First-principles data

formula; space group; case; functional; remark; E_surf [J m⁻²]
LaPdSb; P63/mmc; (10-11) surface; r2SCAN+rVV10; -; 1.20
trigonal BaLa4Ti4O15; P3c1, No. 158; (10-10) slab; r2SCAN; -; 1.21
cubic Ti6Ga2O; Fm-3m, No. 225; (111) slab; r2SCAN; -; 1.90
rhombohedral Sc2GeCl2; R-3m, No. 166; (0001) slab; r2SCAN+D4; -; 0.09
monoclinic In3Se2S2; C2/m, No. 12; (40-1) slab; r2SCAN; -; 0.21
SmIO5; C2/c; (10-2) surface; r2SCAN+rVV10; -; 0.94
tetragonal SrMg2UN4; I-42m, No. 121; (110) slab; r2SCAN; perhaps lowered by a distortion; 1.01
orthorhombic Ho2Ni2Cd3; Cmmm, No. 65; (010) slab, without spin polarization; r2SCAN; -; 0.90